Calculated properties

Crystal  Symmetry  Case  Theory  Remark  ¹⁷⁷Hf Fermi contact hyperfine interaction [MHz]  Dipolar ¹⁷⁷Hf hyperfine coupling constant T (A∥ = a<sub>iso</sub> + 2T) [MHz]
orthorhombic HfO<sub>2</sub>  Pca2<sub>1</sub>, no. 29  O<sub>i</sub>-Ti<sub>Hf</sub> associate, charge +1, spin 1/2, about C1 symmetry, nucleus: Hf with 7 O at 2.03 to 2.25 Å, 4.61 Å from the atom with the most spin  DD-PBE0 on HSE06 geometries  this charge is never the stable one; the electron may be partly the host's own; the isotropic part lacks core polarization  3.58  0.56